Calculated properties

crystal; symmetry; system; theory; E_vac − E_VBM [eV]
K2AgAuS2; C2/m; (010) surface, 9.5 Å film; DFT (PBEsol); 4.49
TlI3; Pnma; (010) surface, 6.2 Å film; hybrid DFT (HSE06); 6.75
Cs2HfCl4Br2(001) surface; C2/m; 12.2 Å film; hybrid DFT (HSE06); 7.27
YMoN3; P21/m; (010) surface, 3.6 Å film; DFT (r2SCAN); 4.47